- tetragonal AgVZr₂ in P4/mmm, no. 123: r2SCAN meta-GGA maximum spin moment within an atomic sphere 1.93 μ_B
- cubic IrSnTi₆ in Pm3̄, no. 200: r2SCAN meta-GGA maximum spin moment within an atomic sphere 0.19 μ_B
- trigonal Br₉Cs₃Mn₂Pb in P3̄m1, no. 164: r2SCAN+U+rVV10 maximum spin moment within an atomic sphere 4.52 μ_B
- NiCo(PO4)2 in P21/m: r2SCAN+U maximum spin moment within an atomic sphere 3.02 μ_B
- tetragonal AsAuMnO in P4/nmm, no. 129: r2SCAN meta-GGA maximum spin moment within an atomic sphere 3.73 μ_B
- orthorhombic Al₃Ir₄Mn in Pmmm, no. 47: r2SCAN meta-GGA maximum spin moment within an atomic sphere 3.79 μ_B
- NaGdTe2 in R-3m: r2SCAN+rVV10 maximum spin moment within an atomic sphere 7.03 μ_B
- rhombohedral B₇Co₃IO₁₃ in R3c, no. 161: r2SCAN+U maximum spin moment within an atomic sphere 2.58 μ_B, average spin splitting within 1 eV below the valence band maximum 0.017 eV, splitting between spin-up and spin-down bands averaged over the bottom 1 eV of empty states 0.012 eV, stabilization energy of the best altermagnetic state over the best competing magnetic state 2.6 meV per magnetic atom
- Mn(SO2)2(AsF6)2 in Fdd2: r2SCAN+U maximum spin moment within an atomic sphere 4.29 μ_B, average spin splitting within 1 eV below the valence band maximum 0.001 eV, splitting between spin-up and spin-down bands averaged over the bottom 1 eV of empty states 0.002 eV, stabilization energy of the best altermagnetic state over the best competing magnetic state 0.3 meV per magnetic atom
- Na3Sc3PaSe8 in R-3m: r2SCAN+rVV10 maximum spin moment within an atomic sphere 0.93 μ_B
- tetragonal EuRh₂Si₂ in I4/mmm, no. 139: r2SCAN meta-GGA maximum spin moment within an atomic sphere 6.70 μ_B
- monoclinic CuSe₄TlU in P2₁/m, no. 11: r2SCAN+rVV10 maximum spin moment within an atomic sphere 1.70 μ_B